Simulation summary

At the r2SCAN+rVV10 level, the reaction O-Ti(OiPr)3* → O-Ti(OH)(OiPr)2* + MeCH=CH2 (alkene elimination; following O-H* + Ti(OiPr)4 → O-Ti(OiPr)3* + iPrOH; the grafted Ti is bonded to one O and one OH of the surface) on hydroxylated anatase TiO2(001), with 4.7 terminal OH per nm² (1.28 nm² cell) shows a length of the shorter of the two newly formed O–H bonds in the product of 0.97 Å and a R_O–H (product, longer of two bonds formed) of 0.97 Å.